Calculated properties

SevenNet-0 (machine-learned potential) run on Sc2CS [R3m, No. 160] (remark: without LO-TO splitting) finished: highest Γ-point phonon frequency = 499 1/cm
HISS run on ZnCuP2O7 [P1, No. 1] finished: direction-averaged hole mass m_h (harmonic mean) = 1.232 m₀, max. atomic spin moment m_s = 0.837 Bohr magnetons